DFT results

Calculations on parallel bilayer GaSe sliding from the AbbA BccB to the AbbA CaaC configuration (compressive normal stress of 8 GPa across the layers, letters run bottom to top, capital letters denote anions) with rev-vdW-DF2 (remark: not checked against measurements) yield a lattice parameter fixed to that of the isolated monolayer of 3.783 Å, a change in the electrostatic potential step (top vacuum minus bottom vacuum) of 121.5 mV, a switchable out-of-plane polarization P_2D (half the absolute change in dipole per area) of 0.538 pC/m, a monolayer 2D elastic constant C11 of 72.4 N/m and a monolayer 2D elastic constant C12 of 16.2 N/m.
Calculations on a parallel bilayer of MoSi2N4 sliding from AbBcBbA BcCaCcB to AbBcBbA CaAbAaC stacking (compressive normal stress of 1 GPa across the layers, letters run bottom to top, capital letters denote anions) with DFT (LDA) (remark: not checked against measurements) yield a lattice parameter fixed to that of the isolated monolayer of 2.878 Å, a change in the electrostatic potential step (top vacuum minus bottom vacuum) of -356.7 mV, a switchable out-of-plane polarization P_2D (half the absolute change in dipole per area) of 1.579 pC/m, an interlayer sliding barrier of 14.04 meV per unit cell, an E_barrier/A for interlayer sliding of 1.956 meV Å⁻² and a theoretical shear strength for interlayer slip of 591 MPa.